Computed values

the aqueous-phase reaction of H2O2 with the gallium silicate model cluster Ga(OH)2(H2O)–OSi(OH)3 that breaks the Ga–O bond but preserves the O–O bond (3 further explicit waters, etchant at 1 mol/L, a path on which the metal first binds the new group) was studied in ωB97M-V/C-PCM//B3LYP-D4 (remark: this method missed its lab check; includes the metal's uptake of water; the metal may hold too few waters; forms with a further bridge, which can be much lower, were left out), where its third-intermediate free energy relative to infinitely separated reactants (non-water ligand added to the metal, bond still intact, T = 25 °C) equals 9.5 kJ/mol, its Gibbs free energy of the fourth transition state (Ga-O bond cleavage) relative to the separated reactants at 25 °C equals 32.6 kJ/mol and its ΔG_PC relative to isolated reactants (T = 25 °C) equals 13.5 kJ/mol.
Within DLPNO-CCSD(T)/CBS//B3LYP-D4 plus ωB97M-V/SMD solvation, Si–O bond scission in aqueous Si(OH)3-OSiH3, a molecular model of SiO2, by H2O with the aid of H3PO4 (3 further explicit waters, etchant at 1 mol/L, associative path) (remark: this method missed its lab check) is found to have a free energy of adduct intermediate IM3 with respect to the isolated reactants at 25 °C of 77.7 kJ/mol.
Within ωB97M-V/C-PCM//B3LYP-D4, cleavage of Ta-O in TaO(OH)2-OTaO(OH)2 by HOOC-COOH in water, TaO(OH)2-OTaO(OH)2 being a cluster model of Ta2O5 (3 further explicit waters, etchant at 1 mol/L, a path on which the metal first binds the new group) (remark: this method missed its lab check; includes the metal's uptake of water; the metal may hold too few waters; forms with a further bridge, which can be much lower, were left out) is found to have a third-intermediate free energy relative to infinitely separated reactants (non-water ligand added to the metal, bond still intact, T = 25 °C) of -162.5 kJ/mol, a Gibbs free energy of the fourth transition state (Ta-O bond cleavage) relative to the separated reactants at 25 °C of -118.9 kJ/mol and a ΔG_PC relative to isolated reactants (T = 25 °C) of -160.2 kJ/mol.
Within ωB97M-V/SMD//B3LYP-D4, the aqueous cleavage of the Si-N bond of Si(OSiH3)(NH2)2-NHSiH3 (a cluster model of silicon oxynitride) by two HF (3 further explicit waters, etchant at 1 mol/L, its parts already together, associative path) (remark: this method missed its lab check) is found to have a free energy of adduct intermediate IM3 with respect to the isolated reactants at 25 °C of -60.2 kJ/mol, a ΔG_TS4 relative to the sum of the isolated reactants (transfer of 2 H, T = 25 °C) of -45.7 kJ/mol, a G(INT4, adduct) − G(separated reactants) at 25 °C of -73.7 kJ/mol, a Gibbs free energy change from the isolated reactants to the fifth transition state, which involves 2 hydrogen transfers, at 25 °C of -48.6 kJ/mol, a ΔG of the fifth intermediate (adduct) vs. separated reactants at 25 °C of -86.2 kJ/mol and a ΔG‡ of the Si-N bond-breaking transition state TS6 with respect to the separated reactants at 25 °C of -69.7 kJ/mol.